Calculated properties

We ran DD-r2SCAN on a beryllium atom occupying a gallium lattice site in CuAu-I ordered InGaAs<sub>2</sub> (an ordered alloy, in its lowest form at each charge) (remark: not checked against measurements) and found that its lowest principal value of the elastic dipole (positive if it expands the crystal) (charge -1, Fermi level at the valence band top) is -6.4 eV, its middle principal value of the elastic dipole (positive if it expands the crystal) (charge -1, Fermi level at the valence band top) is -6.4 eV and its highest principal value of the elastic dipole (positive if it expands the crystal) (charge -1, Fermi level at the valence band top) is -3.8 eV.
We ran optB86b-vdW on r2SCAN geometries on Ge impurity in ruthenium silicide (RuSi) (space group Pm-3m, cubic) (rich limits set by the pure elements or spontaneous vacancies, ignoring other compounds) (remark: the same calculation in r2SCAN missed its lab check; may not be converged with the cell's size; this route is in doubt) and found that its equilibrium activation energy of diffusion by Ru vacancies, from its most stable site (Ru-rich) is 7.77 eV and its equilibrium activation energy of diffusion by Ru vacancies, from its most stable site (Si-rich) is 5.96 eV.
When cleavage on the (111) plane of Cu3Pt (space group Pm-3m) (L12 structure, cut between atomic planes 2.13 Å apart, with Cu and Pt outermost on both sides) is calculated with r2SCAN+rVV10 on r2SCAN geometries (remark: not checked against measurements), the relaxed work of separation (both faces together, in the 1×1 cell) is 3.85 J/m², the rigid work of separation (both faces together, unrelaxed) is 3.88 J/m² and the peak traction (in rigid separation, estimated at r2SCAN's peak opening) is 25.8 GPa.
When the reaction Rh(C2H4)2(acac)* + H* → Rh(C2H4)2* + Hacac* on Rh(100) (Hacac: acetylacetone (enol), acac: acetylacetonate) is calculated with rev-vdW-DF2 (remark: the saddle is only one stage's, and another may be higher; DFT didn't follow the whole path), the Rh-O distance in the transition state (breaking bond) is 3.21 Å, the O-H distance in the transition state (forming bond) is 0.99 Å, the magnitude of the transition state's imaginary frequency (rigid slab) is 64 cm-1, the net Bader charge on the adsorbate in the transition state is -0.32 e and the zero-point correction to the forward barrier is 0.06 eV.
When the reaction Ni(tmeda)Cl2* + Al(CH3)2* → Ni(tmeda)Cl* + Al(CH3)2Cl* on Ni(111) (tmeda: tetramethylethylenediamine) is calculated with optB88-vdW//rev-vdW-DF2 (remark: the same calculation in rev-vdW-DF2 missed its lab check; the path may rise further; only an estimate, as no saddle converged; the top lies below the separated reactants or products), the activation barrier from the separately adsorbed reactants is -0.18 eV.
When the overall deposition reaction PtF<sub>6</sub>(g) + 5/2 SiH<sub>4</sub>(g) → PtSi(s) + 3/2 SiF<sub>4</sub>(g) + 5 H<sub>2</sub>(g) is calculated with CCSD(T) with measured sublimation enthalpies and rev-vdW-DF2's formation energy of the solid, the reaction enthalpy at 298 K is -21.37 eV.
When Ni(dmap)2 adsorbed on Al/Ni-terminated NiAl(110) precovered with 4.9 C2H5 per nm² (1.64 nm² cell, dmap: 1-dimethylamino-2-propoxide) is calculated with rev-vdW-DF2, the net Bader charge on the adsorbate is 0.17 e, the work function change on adsorption is -0.58 eV and the highest harmonic wavenumber of the adsorbate is 3057 cm-1.
When the reaction AlBr2I* → AlBrI* + Br* on Al-terminated D023-ZrAl3(110) is calculated with r2SCAN+rVV10//rev-vdW-DF2 (remark: this method puts whole depositions too far uphill), the reaction energy (each species adsorbed separately) is -0.11 eV.
We ran r2SCAN on HSE06 geometries on a pair made of a hydrogen interstitial and a scandium atom occupying a magnesium lattice site in B1 MgO (charge +1, spin 1/2, about C3v symmetry, nucleus: O with 1 H at 1.74 Å and 6 Mg at 2.09 to 2.19 Å, 1.74 Å from the atom with the most spin) (remark: this charge is never the stable one) and found that its quadrupole coupling eQVzz/h of ¹⁷O is -1.90 MHz and its net spin on the atom (in its Voronoi cell) is 0.167 electrons.
When a random O atom in amorphous mixed oxide of indium, gallium and zinc in the atomic proportions 2:1:3 (defect-free) is calculated with r2SCAN with a full core hole (remark: such values missed their lab check; a learned potential made the glass), the onset of the O K-edge absorption (where the cross-section reaches 0.25 Mb, with 1 eV broadening, calibrated to ZnO's measured peak, mean over 56 sites) is 532.03 eV, the onset of the O K-edge absorption (where the cross-section reaches 0.25 Mb, with 1 eV broadening, calibrated to ZnO's measured peak, lowest of 56 sites) is 531.12 eV, the onset of the O K-edge absorption (where the cross-section reaches 0.25 Mb, with 1 eV broadening, calibrated to ZnO's measured peak, highest of 56 sites) is 532.78 eV, the scatter (1σ) of the onset of the O K-edge absorption (over 56 sites) is 0.44 eV, the onset of the O K-edge absorption (where the cross-section reaches 0.25 Mb, with 1 eV broadening, calibrated to ZnO's measured peak, mean over the 3 sites where it's bonded to 1 Ga and 2 Zn) is 532.18 eV and the onset of the O K-edge absorption (where the cross-section reaches 0.25 Mb, with 1 eV broadening, calibrated to ZnO's measured peak, mean over the 3 sites where it's bonded to 1 Ga and 3 Zn) is 532.46 eV.
We ran r2SCAN+rVV10 on monolayer SiGeTe<sub>2</sub> in the SnS structure, Si and Te on top, Ge and Te at the bottom (relaxed from a polar start) (remark: not checked against measurements; another form is lower than the polar one) and found that its lattice constant along the armchair axis is 4.389 Å, its lattice constant along the zigzag axis is 4.122 Å, its thickness between its outer atomic planes is 2.89 Å, its polar displacement of the metals along the armchair axis is 0.355 Å and its electrostatic potential step (vacuum above minus below) is -0.188 V.
We ran PBEsol ΔSCF on HSE06 geometries on a Hf atom (bonded to 5 O at 1.96 to 2.07 Å; 2.3 Å from the defect's centre; 2.1 Å into the amorphous HfO2 from the interface) at an O vacancy with added 2 H (charge +4; at the interface) in a stack of amorphous HfO<sub>2</sub> film on amorphous In<sub>3</sub>GaZn<sub>2</sub>O<sub>8</sub> (remark: atoms' shifts narrowly missed their lab check; one small model of the interface; includes a wider rearrangement of the stack; the passivant doesn't stay bonded at the defect; the frozen core made Hf's shifts 21% too large in test molecules) and found that its core-level Hf 4f binding-energy shift (relative to the same atom without the defect) is 0.82 eV, its initial-state part of the Hf 4f shift (relative to the same atom without the defect) is 0.78 eV and its final-state (screening) part of the Hf 4f shift (relative to the same atom without the defect) is 0.04 eV.
When an O atom (bonded to 2 Ga and 1 Zn; 3.17 Å from the defect) at interstitial H (charge -1; as a hydroxyl; nearest metals Ga at 2.4 Å, Zn at 2.4 Å, Zn at 2.5 Å, Ga at 3.0 Å and Ga at 3.4 Å) in amorphous ternary oxide containing gallium and zinc in a mole ratio of 2 to 1 is calculated with r2SCAN (remark: such values missed their lab check; a learned potential made the glass; metals trap two of the electrons; includes a lasting rearrangement of the glass), the quadrupole coupling C_Q of ¹⁷O is 5.11 MHz and the field-gradient asymmetry η is 0.30.
When an O atom (bonded to 3 Ga and 1 Zn; 2.67 Å from the defect) at interstitial H (charge +1; as a hydroxyl; nearest metals Ga at 2.3 Å, Ga at 2.4 Å, Zn at 2.5 Å, Zn at 2.9 Å and Ga at 3.1 Å) in amorphous mixed oxide of indium, gallium and zinc in the atomic proportions 1:3:2 is calculated with r2SCAN (remark: such values missed their lab check; a learned potential made the glass; includes a lasting rearrangement of the glass), the quadrupole coupling C_Q of ¹⁷O is 2.59 MHz and the field-gradient asymmetry η is 0.63.
When the etch step (*C)Si(OH)3 + H2O(g) → *CH + Si(OH)4(g) (H2O breaking the last Si-C back bond; once the site has reacted with 2 H2O) on 4H-SiC(0001) with a single hydrogen atom chemisorbed on each first-layer Si atom (0.98 nm² cell) is calculated with transition-state theory on RPBE//r2SCAN+rVV10 (remark: r2SCAN+rVV10 missed its lab check on barriers; on the hexagonally stacked one of this polytype's two terraces), the log10 of the rate of crossing the barrier in s⁻¹ (from the gas at 1 Torr, per free site, 25 °C) is -21.9, the log10 of the rate of crossing the barrier in s⁻¹ (from the gas at 1 Torr, per free site, 250 °C) is -11.6, the log10 of the rate of crossing the barrier in s⁻¹ (from the gas at 1 Torr, per free site, 600 °C) is -6.0 and the log10 of the rate constant of crossing the barrier in s⁻¹ (from the adsorbed state, 25 °C) is -13.8.
When polar orthorhombic ZrO<sub>2</sub> (space group 29) with a cation-site Ce fraction of 12.5% ((001) film at 0% biaxial strain, one quasi-random Zr28Ce4O64 cell, uniform polarization reversal through the tetragonal structure) is calculated with PBEsol (remark: the same calculation in r2SCAN+rVV10 missed its lab check; real films switch at far lower fields), the intrinsic coercive field from the path's steepest slope (forward) is 6.6 MV/cm and the intrinsic coercive field from the path's steepest slope (backward) is 6.1 MV/cm.
We ran optB88-vdW//rev-vdW-DF2 on the reaction Al(CH3CH(CH2)CH3)3Cl* + NiCl* → Al(CH3CH(CH2)CH3)2Cl* + Ni(CH3CH(CH2)CH3)Cl* on Al-terminated Ni2Al3(10-11) (remark: the same calculation in rev-vdW-DF2 missed its lab check; the saddle is only one stage's, and another may be higher; DFT didn't follow the whole path; the saddle is mainly another motion than the bond's breaking) and found that its activation barrier from the separately adsorbed reactants is 0.71 eV.
We ran r2SCAN+rVV10 on a free-standing (112) slab of tetragonal (P42/nmc) HfO<sub>2</sub> with 8 cation layers (indexed on a 3.6 × 3.6 × 5.2 Å cell, with 1 NH3 taken up on each face per 36 Å² cell) (remark: not checked against measurements; it may have no barrier to the lower form; sensitive to the arrangement of H; only metastable) and found that its mean bond length in cation layer 7 (counted from the face with the higher vacuum level) is 2.104 Å and its mean bond length in cation layer 8 (counted from the face with the higher vacuum level) is 2.085 Å.
When gaseous La(iPr-fmd)3 (name: tris(N,N'-diisopropylformamidinato)lanthanum) is calculated with binary-encounter-Bethe (BEB) theory on Hartree-Fock orbitals with an ωB97M-V threshold (remark: not checked against measurements), the total electron-impact ionization cross section at 8 eV is 0.561 Å², the total electron-impact ionization cross section at 10 eV is 1.96 Å², the total electron-impact ionization cross section at 12 eV is 3.66 Å², the total electron-impact ionization cross section at 15 eV is 9.33 Å², the total electron-impact ionization cross section at 20 eV is 24.0 Å² and the total electron-impact ionization cross section at 30 eV is 46.4 Å².
We ran r2SCAN on an O atom (bonded to 4 Zn; 3.23 Å from the defect) at an O vacancy (charge +2; the missing O was bonded to 4 Zn; nearest metals Zn at 2.1 Å, Zn at 2.6 Å, Zn at 2.7 Å, Zn at 2.8 Å and Zn at 3.4 Å) in amorphous ternary oxide containing gallium and zinc in a mole ratio of 1 to 5 (remark: such values missed their lab check; a learned potential made the glass) and found that its quadrupole coupling C_Q of ¹⁷O is 1.71 MHz and its field-gradient asymmetry η is 0.30.
When Mg substituting for Si at the coincidence interface of tetragonal WSi2(110) with Ti-terminated TiN(111) (one solute atom per 0.71 nm², matched at 4:9 surface cells, rotated by 0.2°, TiN strained by 1.2% and 0.4%) is calculated with r2SCAN (remark: this method missed its lab check; an idealized interface, with no sites tried inside the TiN; the conductor would break within itself first), the Rice-Wang change in the work of separation per solute atom (negative if embrittling) (solute on the WSi2 fracture surface) is -1.03 eV and the change in the work of separation per area (solute on the WSi2 fracture surface) is -0.23 J/m².
When 2H-MoSe2 (P63/mmc) with N on 1% of the Se sites (3.2×10²⁰ cm⁻³) (bulk layered crystal, periodic array of neutral dopants, at the undoped r2SCAN+rVV10 lattice, site symmetry 3m) is calculated with r2SCAN+rVV10 (remark: not checked against measurements), the mean nearest-neighbor distance of N is 1.999 Å, the displacement of N from the lattice site is 0.77 Å, the magnetic moment per dopant is 0.83 μB and the mean nearest-neighbor distance of the replaced atom in the undoped host is 2.530 Å.
When Zn2SnO4 (P4122) with Sb on 6.25% of the Zn sites (1.5×10²¹ cm⁻³) (periodic array of neutral dopants, site beside 4 O, at the undoped r2SCAN lattice, site symmetry 2) is calculated with r2SCAN (remark: not checked against measurements), the change from spin-orbit coupling in the Fermi level's depth in the band (undoped host with as many electrons in rigid bands) is 0.000 eV.
We ran HISS on Sb on Ga's site in β-Ga2O3 (space group C2/m) (on the Ga site with 6 O neighbours at a mean 2.00 Å, net spin 1 μB at charge +1 and 0 μB at charge 0) (remark: one charge is never the lowest (negative U); such barriers missed their lab check, and real ones can be far lower) and found that its Marcus capture barrier (electron capture at charge +1) is 0.00 eV.